Simulation summary

Compound & Space group & System & Method & Remark & Result \\
\hline
orthorhombic HfNb$_{2}$B$_{4}$ & No. 71 & - & DFT-PBEsol & without LO-TO splitting & top zone-centre optical mode 712 cm-1 \\
tetragonal MgNiP & No. 129 & (100)-oriented surface, 5.6 Å film & DFT-HSE06 & - & workfunction 4.2 eV \\
KZnP & P-6m2 & (11-20) surface, 10.1 Å film & r²SCAN+rVV10 & - & ionisation energy 3.8 eV \\
LN-type zinc metatitanate & - & - & optPBE-vdW & - & cell volume per atom 11 A^3/atom \\
Sr6Te4SSe & C2/m & - & MACE-MPA-0 (machine-learned potential) & - & K$_{0}$ 35 GPa \\
rhombohedral La$_{2}$AuAl$_{6}$Ge$_{4}$ & No. 166 & (10$\bar{1}$1)-oriented surface, 7.3 Å film & r²SCAN+SOC & - & workfunction 3.5 eV \\
monoclinic SnSi$_{2}$Ge$_{3}$ & No. 9 & neutral Sn$_\text{i}$, 36-atom cell, from the pure elements & DFT-r2SCAN & doubtful & defect formation enthalpy ΔH$_{f}$ 4.4 eV \\
orthorhombic Sc$_{4}$Ga$_{3}$Si & No. 25 & neutral V$_\text{Sc}$ (next to 3 Ga and 4 Si), 32-atom cell & HSE12s & - & average DOS within approximately ±0.4 eV of the Fermi level 0.539 states/eV per atom \\
wurtzite magnesium selenide & No. 186 & Co$_\text{Mg}$, 1 in 24 & DFT-r2SCAN & - & cell spin magnetic moment 3 μB; largest local spin magnetic moment μ$_{spin}$ 2.495 μB \\
orthorhombic MnNi$_{5}$AlGa & No. 42 & - & DFT-r2SCAN & - & magnetic moment 0.6 μ_B/atom \\
hexagonal ZrNiGe & No. 186 & - & r²SCAN+rVV10 & - & E$_{f}$ -0.8 eV/atom \\
orthorhombic pentaniobium trisilicide & No. 69 & Ti$_\text{Si}$ (10-fold site), 1 in 12 & DFT-HSE06 & - & average DOS within approximately ±0.4 eV of the Fermi level 0.340 states/eV per atom \\
monoclinic beryllium diphosphide & No. 15 & vanadium-for-phosphorus substitution (site 1 of 5), 1 in 16 & DFT-HSE06 & - & calculated max. energy gap near E$_{F}$ 1.335 eV; calculated highest occupied to lowest unoccupied eigenvalue gap 1.335 eV; cell spin magnetic moment 4 μB; largest local spin magnetic moment μ$_{spin}$ 2.727 μB \\
cubic WIr$_{3}$ & No. 221 & neutral O$_\text{i}$, 32-atom cell, W-rich & DFT-r2SCAN & - & defect formation enthalpy ΔH$_{f}$ 2.4 eV \\
tetragonal LaRhGa$_{4}$Si$_{2}$ & No. 123 & - & DFT-r2SCAN & - & stiffness matrix element C33 148.9 GPa; stiffness matrix element C44 54.47 GPa; VRH Poisson's ratio 0.335; aggregate compressional wave velocity V$_{P}$ 4.784 km/s; S-wave velocity of the polycrystalline material 2.385 km/s; elastic Debye temperature θ$_{D}$ 302.4 K \\
tetragonal Hf$_{4}$AlP & No. 97 & Zr$_\text{Hf}$, 1 in 16 & DFT-HSE06 & - & average DOS within approximately ±0.4 eV of the Fermi level 0.315 states/eV per atom \\
hexagonal Co$_{3}$Ni & No. 194 & (0001)-oriented surface, 7.9 Å film & DFT-PBEsol & - & average DOS within approximately ±0.2 eV of the Fermi level 0.922 states/eV per atom; spin polarization P close to the Fermi level -65.18 %; largest local spin magnetic moment μ$_{spin}$ 1.754 μB \\
AgBiSnS4 & Imma & Si substituting for Sn, 1 in 4 & DFT-HSE06 & - & calculated max. energy gap near E$_{F}$ 0.888 eV; calculated highest occupied to lowest unoccupied eigenvalue gap 0.888 eV \\
orthorhombic Y$_{2}$RuNiGa$_{4}$ & No. 38 & - & DFT-r2SCAN & - & average DOS within approximately ±0.4 eV of the Fermi level 0.581 states/eV per atom \\
orthorhombic BeZnS$_{2}$ & No. 31 & - & GLLB-SC & doubtful & hole effective mass m$_{h}$* harmonically averaged over directions 0.594 m_0 \\
Ti2W3N5 & P-6m2 & C substituting for N (site 2 of 3), 1 in 20 & DFT-HSE06 & - & ΔE$_{sub}$ 0.7 eV \\
cubic WAl$_{12}$ & No. 204 & La$_\text{W}$, 1 in 4 & r²SCAN+SOC & - & ΔE$_{sub}$ 4.0 eV \\
PrMnSi & P4/nmm & - & rev-vdW-DF2+U & - & magnetic moment 1.5 μ_B/atom \\
CaTl2O4 & Cmcm & Ge substituting for Tl, 1 in 12 & DFT-r2SCAN & - & a-axis lattice constant 3.325 Å; b-axis lattice constant 11.01 Å; c 10.49 Å; mean dopant-site bond length (CN = 6) 1.958 Å; volume change per atom -1.026 % \\